With r²SCAN+rVV10, we obtain for the reaction La-O + CH3OH → La-OCH3 + H-O of one molecule with one La-O bond in LaAlO3 with an amorphous structure (initial state, molecule next to a typical 2.33 Å bond, attacked La [7 O], leaving O [1 Al, 2 La, 98° and 131° to the bond]) (remark: a learned potential made the glass; other bonds change too) a leaving-group distance d(La–O_lg) at the attacked La of 2.39 Å, an internuclear distance r between the attacked lanthanum and the oxygen of the attacking molecule of 2.77 Å, a d(O_molecule–H_transferred) of 1.08 Å and a distance between the leaving O and the transferred H of 2.87 Å.
Calculations on the reaction La-O + NH3 → La-NH2 + H-O of one molecule with one La-O bond in La2Si2O7 with an amorphous structure (one typical bond of length 2.68 Å, attacked La linked to 7 O, leaving O linked to 1 Si and 3 La making 88°, 102° and 105° with the bond, molecule in place, unreacted) with r²SCAN+rVV10 (remark: a learned potential made the glass; other bonds change too) yield a leaving-group distance d(La–O_lg) at the attacked La of 5.16 Å, an internuclear distance r between the attacked lanthanum and the nitrogen of the attacking molecule of 2.42 Å, a d(N_molecule–H_transferred) of 1.02 Å and a distance between the leaving O and the transferred H of 2.29 Å.